formula; space group; system; theory; remark; result
ZnPS3; C2/m; two-dimensional (2D) nanosheet, 1L; PBE+D3(BJ); -; "mean distance to the nearest neighbour 2.145 Å; height between the outermost atoms 3.226 Å; lattice constant a 5.934 Å"
Ga2AlAs3(100) slab; Imm2; d_slab = 10.2 Å; GGA-PBE; -; "mean distance to the nearest neighbour 2.470 Å; distance between the film's outermost nuclei 8.606 Å; shortest distance between two atoms 2.443 Å"
Pb2SeTe(001) slab; P-1; d_slab = 21.8 Å; r²SCAN; -; "mean distance to the nearest neighbour 3.050 Å; distance between the film's outermost nuclei 21.05 Å; shortest distance between two atoms 2.879 Å"
Bi3SbO4Br4; -; two-dimensional (2D) nanosheet; r²SCAN; -; "mean distance to the nearest neighbour 2.553 Å; height between the outermost atoms 5.729 Å; lattice constant a 5.493 Å; mean distance from Bi to its 4 nearest neighbours 2.343 Å; mean distance from Sb to its 4 nearest neighbours 2.198 Å"
YAuZn4; P6/mmm; (11-20) surface, 6.6 Å film; GGA-PBE; -; "mean distance to the nearest neighbour 2.727 Å; distance between the film's outermost nuclei 4.670 Å; shortest distance between two atoms 2.605 Å"
Nb2Cr2CN(110) slab; P4mm; d_slab = 4.3 Å; GGA-PBEsol; doubtful; "mean distance to the nearest neighbour 2.029 Å; distance between the film's outermost nuclei 2.505 Å; shortest distance between two atoms 1.963 Å"
MnNiS2(10-10) slab; R-3m; d_slab = 5.8 Å; DFT-LDA; doubtful; "mean distance to the nearest neighbour 2.142 Å; distance between the film's outermost nuclei 6.141 Å; shortest distance between two atoms 2.086 Å"
Ge2BiSb3Te8; Cm; sheet, 1 layer; rev-vdW-DF2; -; "mean distance to the nearest neighbour 2.973 Å; height between the outermost atoms 11.24 Å; lattice constant a 4.254 Å; lattice constant b 7.369 Å"
CdCoCl4; C2/m; two-dimensional (2D) nanosheet, 1L; rev-vdW-DF2; -; "mean distance to the nearest neighbour 2.479 Å; height between the outermost atoms 2.842 Å; lattice constant a 3.653 Å; lattice constant b 6.460 Å"
BiSbSTe2; C2/m; two-dimensional (2D) nanosheet, 2 monolayers; PBE+D3(BJ); -; "mean distance to the nearest neighbour 2.951 Å; height between the outermost atoms 16.76 Å; mean spacing of the layers 9.777 Å"
MgSnO2(010) slab; P2_1/m; d_slab = 7.1 Å; GGA-PBEsol; -; "mean distance to the nearest neighbour 2.023 Å; distance between the film's outermost nuclei 5.303 Å; shortest distance between two atoms 1.966 Å"
Bi2Sb2S3Te3; C2/m; two-dimensional (2D) nanosheet, 1L; PBE+D3(BJ); -; "mean distance to the nearest neighbour 2.826 Å; height between the outermost atoms 7.327 Å; lattice constant a 4.108 Å; lattice constant b 7.135 Å"
cesium chloride; -; (001) surface slab, thickness ~11 Å, Ag replacing the outermost Cs atoms; GGA-PBE; -; "mean distance to the nearest neighbour 2.913 Å; height between the outermost atoms 6.374 Å; distance from a replaced site to the nearest atom of the rest of the film 2.639 Å"
cobalt(II) selenide; P4/nmm; two-dimensional (2D) nanosheet, 2 monolayers; PBE+D3(BJ); -; "mean distance to the nearest neighbour 2.304 Å; height between the outermost atoms 8.213 Å; mean spacing of the layers 5.312 Å"
Sc3AlN4(010) slab; C2/m; d_slab = 4.6 Å; r²SCAN; -; "mean distance to the nearest neighbour 2.017 Å; distance between the film's outermost nuclei 3.101 Å; shortest distance between two atoms 1.848 Å"
ZrPtSi(010) slab; Pnma; d_slab = 3.9 Å; GGA-PBE; -; "mean distance to the nearest neighbour 2.575 Å; distance between the film's outermost nuclei 2.384 Å; shortest distance between two atoms 2.493 Å"
Zn2PI; R3m; two-dimensional (2D) nanosheet, 4 monolayers; PBE+D3(BJ); -; "mean distance to the nearest neighbour 2.405 Å; height between the outermost atoms 25.15 Å; mean spacing of the layers 7.112 Å"
Ti3MoN2(100) slab; Imm2; d_slab = 8.3 Å; GGA-PBE; -; "mean distance to the nearest neighbour 2.023 Å; distance between the film's outermost nuclei 6.617 Å; shortest distance between two atoms 1.986 Å"
PtCu2; P-3m1; (11-20) surface, 6.7 Å film; GGA-PBE; -; "mean distance to the nearest neighbour 2.520 Å; distance between the film's outermost nuclei 5.274 Å; shortest distance between two atoms 2.463 Å"
In2AlP2As(010) slab; Cm; d_slab = 10.3 Å; r²SCAN; -; "mean distance to the nearest neighbour 2.431 Å; distance between the film's outermost nuclei 8.915 Å; shortest distance between two atoms 2.311 Å"
Zn5Se4Te(100) slab; I-4m2; d_slab = 8.3 Å; GGA-PBE; -; "mean distance to the nearest neighbour 2.454 Å; distance between the film's outermost nuclei 6.765 Å; shortest distance between two atoms 2.421 Å"
Ba2IrO4; I4/mmm; (001) surface, 6.5 Å film; DFT-LDA; -; "mean distance to the nearest neighbour 2.214 Å; distance between the film's outermost nuclei 4.064 Å; shortest distance between two atoms 1.981 Å"
ScAlN2; P3m1; (11-20) surface, 8.3 Å film; GGA-PBEsol; -; "mean distance to the nearest neighbour 1.902 Å; distance between the film's outermost nuclei 6.898 Å; shortest distance between two atoms 1.811 Å"
TiNbRu4Al2(11-20) slab; R-3m; d_slab = 4.3 Å; GGA-PBEsol; -; "mean distance to the nearest neighbour 2.490 Å; distance between the film's outermost nuclei 2.255 Å; shortest distance between two atoms 2.429 Å"